Calculated properties

Cl at the Σ5 (210)[001] symmetric tilt grain boundary in fcc Cu, substituting on the most open Cu site, one solute atom per 0.86 nm² | r²SCAN (remark: this method missed its lab check) | solute binding energy relative to a substitutional site in bulk Cu, negative if bound -0.92 eV